## orthorhombic V2B3(010)/tetragonal FeNi(100) stack
r2SCAN+rVV10 results
work of separation: 4.82 J/m²
shortest distance across: 2.12 Å
contact potential: -0.270 eV

## hexagonal NbSe2(0001) contact to orthorhombic GeF2(101)
r2SCAN+rVV10 with HSE06 band edges results
remark: this method failed a lab check: a barrier's change between two metals on one substrate
electron barrier: 3.66 eV
hole barrier: 1.48 eV

## In0.1875Al0.8125As/Al0.1875Ga0.8125As0.8125Sb0.1875 on GaAs(001)
HSE06 with spin–orbit coupling results
electron barrier from the first layer into the second: 0.0265 eV
hole barrier from the first layer into the second: -0.606 eV
computed first layer's gap: 1.85 eV
computed second layer's gap: 1.27 eV

## hexagonal Mg(0001)/InSe(0001) (P63/mmc) stack
r2SCAN+rVV10 results
remark: this method failed a lab check: work of separation
work of separation: 0.303 J/m²

## cubic ZnAl2O4(100)/tetragonal BaTiO3(100) stack
r2SCAN+rVV10 with HSE06 band edges results
valence offset (film less substrate): -1.94 eV
conduction offset (film less substrate): 0.812 eV

## C2/m Nb2Se(001) on P-3m1 BaMg2P2(10-11)
r2SCAN+rVV10 results
shortest distance across: 2.63 Å
interface dipole: 0.636 eV

## tetragonal W5Si3(110) contact to cubic CdSe(110)
r2SCAN+rVV10 with HSE06 band edges results
remark: this method failed a lab check: a barrier's change between two metals on one substrate
electron barrier: -0.300 eV
hole barrier: 1.69 eV

## tetragonal TaP(101)/cubic RbCaF3(100) stack
r2SCAN+rVV10 results
remark: this method failed a lab check: work of separation
work of separation: 0.814 J/m²

## monolayer MoS2 on Pd(100)
r2SCAN+rVV10 with HSE06 band edges results
remark: this method failed a lab check: a barrier's change between two contacts, against spectra
electron barrier: 0.952 eV
hole barrier: 1.13 eV

## monoclinic LuTaO4(11-1)/anti-Ruddlesden–Popper Ca4Bi2O(001) stack
r2SCAN+rVV10 results
work of separation: 0.703 J/m²
shortest distance across: 2.29 Å
interface dipole: -0.129 eV

## tetragonal SnF4(001)/cubic CsCl(100) stack
r2SCAN+rVV10 results
work of separation: 0.275 J/m²
shortest distance across: 2.98 Å
interface dipole: 0.101 eV

## double perovskite Sr2CaMoO6
r2SCAN results
net moment: 0.00 μB per atom

## rhombohedral Sb(0001) contact to hexagonal Al5C3N(0001)
r2SCAN+rVV10 with HSE06 band edges results
remark: this method failed a lab check: a barrier's change between two metals on one substrate
electron barrier: 1.51 eV
hole barrier: 0.789 eV

## HfTa2Se6 [C2/m]
r2SCAN+rVV10 results
shear modulus: 28 GPa
Young's modulus: 68 GPa

## bcc Na(110)/tetragonal CuAl2(110) stack
r2SCAN+rVV10 results
work of separation: 1.23 J/m²
shortest distance across: 2.79 Å
contact potential: -1.52 eV

## rock-salt NaH(100)/tetragonal CuGaS2(103) stack
r2SCAN+rVV10 results
work of separation: 0.469 J/m²
shortest distance across: 1.57 Å
interface dipole: -1.49 eV

## tetragonal Ba2OTe(001)/cubic SrO(100) stack
r2SCAN+rVV10 results
work of separation: 0.411 J/m²
shortest distance across: 2.95 Å
interface dipole: 0.671 eV

## trigonal CaCd2Sb2(0001)/tetragonal SnO2(100) stack
r2SCAN+rVV10 with HSE06 band edges results
valence offset (film less substrate): 3.79 eV
conduction offset (film less substrate): 1.52 eV

## MgGaAlTe4 [I-4]
DD-RSH-CAM with spin-orbit coupling results
computed excess of the least direct gap over the band gap by DD-RSH-CAM: 0.29 eV

## trigonal La2O2S(0001)/paraelectric BaAl2O4(10-10) stack, lattice match 2
r2SCAN+rVV10 with HSE06 band edges results
valence offset (film less substrate): 0.783 eV
conduction offset (film less substrate): -0.769 eV

## P212121 GeF2(101) on P63/mmc LiNbO2(0001)
r2SCAN+rVV10 with HSE06 band edges results
valence offset (film less substrate): -3.50 eV
conduction offset (film less substrate): -0.715 eV

## Sc6SeO12 [R-3]
r2SCAN results
bulk modulus: 184 GPa

## orthorhombic Li2PdO2(001)/cubic Si(100) stack
r2SCAN+rVV10 results
shortest distance across: 1.68 Å
interface dipole: -2.17 eV

## fluorite-type NiSi2(110)/orthorhombic BaPd(010) stack
r2SCAN+rVV10 results
work of separation: 1.22 J/m²
shortest distance across: 3.05 Å
contact potential: 2.55 eV

## Ca3Ta in contact with HfSiO4
r2SCAN results
remark: a learned potential made the glass; this method failed a lab check: effective work function on HfO₂
effective work function: 3.63 eV

## hexagonal Ti2AlC(0001)/cubic CdS(111)A stack
r2SCAN+rVV10 results
remark: this method failed a lab check: work of separation
work of separation: 3.55 J/m²

## cubic RbAu(110)/cubic GaAs(110) stack
r2SCAN+rVV10 results
work of separation: 0.618 J/m²
shortest distance across: 2.63 Å
interface dipole: -2.29 eV

## I-42d CuAlSe2(101) on Cmc21 Rb2Se3(110)
r2SCAN+rVV10 results
work of separation: 0.431 J/m²
shortest distance across: 2.44 Å
interface dipole: 1.19 eV

## cubic ScNiSb(110)/cubic GaSb(110) stack
r2SCAN+rVV10 with HSE06 band edges results
valence offset (film less substrate): 0.361 eV
conduction offset (film less substrate): 0.107 eV

## fcc Pt(100)/post-perovskite CaPtO3(011) stack
r2SCAN+rVV10 results
remark: this method failed a lab check: work of separation
work of separation: 2.45 J/m²

## CdTe/MgTe grown on CdTe(001)
HSE06 with spin–orbit coupling results
electron barrier from the first layer into the second: 1.01 eV
hole barrier from the first layer into the second: 0.661 eV
computed first layer's gap: 1.27 eV
computed second layer's gap: 2.93 eV

## GaN/Ga0.1875Al0.8125N grown on AlN(0001)
HSE06 with spin–orbit coupling results
remark: this method failed a lab check: barrier for holes
hole barrier from the first layer into the second: 0.787 eV